formula  space group  system  functional  remark  result
the reaction CHC* + O* → C2* + OH* on Mo(321)  -  -  optB88-vdW//rev-vdW-DF2  not checked against measurements  ΔrE for separately adsorbed species 0.54 eV
Ir  Fm-3m  Ti on Ir's site at the 1/2⟨110⟩ 60° dislocation, Burgers vector 1/2⟨110⟩, line along ⟨110⟩, glide plane (111), one defect per 8.1 Å of line  DFT-PBEsol  -  shortest interatomic distance to Ti in the bulk crystal 2.67 Å; net charge on the titanium atom from Löwdin population analysis, in the bulk 0.27 e
oxygen vacancy in 4:2:3 amorphous In-Ga-Zn oxide (In:Ga:Zn cation ratio)  -  S3 (168-atom structural model)  HISS  a learned potential made the glass; not checked against measurements; corrected for the glass's own relaxation  migration energy for long-range transport measured from the global-minimum site, charge state +2 1.81 eV
alpha-cristobalite SiO2 (101) surface, single silanol coverage 4.9 /nm²  -  reaction O-Hf(NEt2)3* + H2O + H2O → O-Hf(NEt2)2(OH)* + HNEt2 + H2O (co-reactant's ligand exchange; following O-H* + Hf(NEt2)4 → O-Hf(NEt2)3* + HNEt2; the grafted Hf is bonded to one O and one OH of the surface), in-plane supercell area 1.63 nm²  r2SCAN+rVV10  -  d(H–O) at the TS (bond formed) 1.49 Å; d(H–N) at the TS (bond formed) 1.47 Å; d(Hf–O) at the TS (bond formed) 2.23 Å; transition-state interatomic distance of the O–H bond broken in the reaction, smaller of two values 1.03 Å; R(O-H) in the transition-state geometry, longer of the two bonds broken 1.09 Å; R(Hf-N) in the transition-state geometry, bond broken 2.15 Å